With MGGAC, we obtain for fcc Kr (space group Fm3̄m) (remark: doubtful) an orientationally averaged effective hole mass (harmonic average) of 2.264 m_0.
With PBEsol+DMFT, we obtain for hexagonal TiB₂ a largest persistent d-electron local moment in the paramagnet of 0.046 Bohr magnetons, an instantaneous d-shell moment (maximum over sites) of 1.552 Bohr magnetons and a quasiparticle mass enhancement of 1.085.
Calculations on ordered Ga₀.₅Al₀.₅P (space group P3m1) (+2% biaxial (0001) strain at constant perpendicular cell length) with DFT (PBEsol) (remark: doubtful) yield an average ε_∞ of 9.625 and a zero-frequency electronic refractive index (directional average) of 3.102.
Calculations on C₁₀H₆Te₂ (space group P1̄) with DFT (LDA) (remark: doubtful: it includes the strain energy of another functional's geometry) yield a ΔH_f of 0.31 eV/atom.